At the HSE06 level, trigonal InScTeO₆ [P321, No. 150] shows a calculated Eg of 4.22 eV.
At the HSE06 level, orthorhombic NbAgCs₂Te₄ [Fddd, No. 70] shows a calculated Eg of 1.90 eV.
According to HSE06, tetragonal ZnCdHg₂Se₄ [I-42m, No. 121] has a calculated Eg of 0.73 eV.
At the r2SCAN level, orthorhombic BiSeCl [Pnma, No. 62] shows a calculated Eg of 2.01 eV.
According to HSE06, rhombohedral MoPb₁₂NaS₁₄ [R-3, No. 148] has a calculated Eg of 1.00 eV.
According to HSE06, tetragonal GaZn₃S₄Br [I-4, No. 82] has a calculated Eg of 2.46 eV.
At the HSE06 level, tetragonal AlMgIO₆ [P4₂nm, No. 102] shows a calculated Eg of 3.48 eV.
According to r2SCAN+rVV10, monoclinic Al₂AgBr₈ [C2/m, No. 12] has a calculated Eg of 0.49 eV.
According to HSE06, monoclinic CuLiO₂ [P2₁/c, No. 14] has a calculated Eg of 2.47 eV.
At the HSE06 level, CNAS (NbAl₃Ca₃Si₂O₁₄) shows a calculated Eg of 5.69 eV.
Measurements on GaInO3 (β-Ga2O3 type, C2/m) find a band gap of 3.3 eV (approximate). According to HSE06, rhombohedral GaInO₃ [R-3, No. 148] has a calculated Eg of 3.46 eV.
At the HSE06 level, monoclinic IrAlBr₆ [C2, No. 5] shows a calculated Eg of 3.21 eV.
According to HSE06, monoclinic Ta₁₆Ca₈O₃₁ [Pm, No. 6] has a calculated Eg of 1.83 eV.
At the HSE06 level, tetragonal Al₃Ir₄CsSi [P4/nmm, No. 129] shows a calculated Eg of 0.00 eV.
According to HSE06, Al₃Sc₂Gd₃O₁₂ garnet has a calculated Eg of 5.90 eV.
According to HSE06, triclinic In₂BeMg₃Li₂Te₈ [P1, No. 1] has a calculated Eg of 2.52 eV.
At the HSE06 level, monoclinic Lu₃TbBr₆ [P2/m, No. 10] (remark: 4f levels left out) shows a calculated Eg of 1.21 eV.
According to r2SCANh, triclinic La₇Ca₁₆Sb₈AsO₄₈ [P1, No. 1] has a calculated Eg of 4.64 eV.
At the HSE06 level, trigonal CdPbTeO₆ [P321, No. 150] shows a calculated Eg of 1.65 eV.
Experimentally, Sb2Te3 (R-3m) has a band gap of 0.3 eV (tetradymite, 298 K). According to HSE06, rhombohedral Sb2Te3 [R-3m] has a calculated Eg of 0.48 eV.
According to r2SCAN, Cd4PoSe3 [I-42m] has a calculated Eg of 0.64 eV.
According to HSE06, Tb3AsSe3 [Pm-3m] (remark: 4f levels left out) has a calculated Eg of 0.63 eV.
According to HSE06, rhombohedral V₂Al₆ScBe₂CsO₁₈ [R-3m, No. 166] has a calculated Eg of 4.90 eV.
According to DD-r2SCANH with spin-orbit coupling, Cs3In2AlTe6 [I4/mcm] has a calculated Eg of 2.26 eV.
At the r2SCAN level, Mg2ScSbO6 [R-3] shows a calculated Eg of 4.61 eV.
At the HSE06 level, monoclinic MgPtO₄H₂ [C2/m, No. 12] shows a calculated Eg of 3.60 eV.
At the r2SCAN level, monoclinic GaCa₃NaSb₂Te₂ [P2₁/c, No. 14] shows a calculated Eg of 1.08 eV.
According to HSE06, tetragonal AlNdCaO₄ [I4mm, No. 107] (remark: 4f levels left out) has a calculated Eg of 4.69 eV.
At the r2SCAN+rVV10 level, rhombohedral Rb₄BP₂ [R-3m, No. 166] shows a calculated Eg of 0.00 eV.
When BaTa2O6 (orthorhombic) is measured, the band gap is 4.1 eV. According to HSE06, BaTa2O6 [Fm-3m] has a calculated Eg of 3.68 eV.
According to HSE06, monoclinic Al₂Zn₂LiAsS₄ [C2, No. 5] has a calculated Eg of 3.60 eV.
At the r2SCAN level, monoclinic CuCs₂SbO₄ [P2₁/m, No. 11] shows a calculated Eg of 1.95 eV.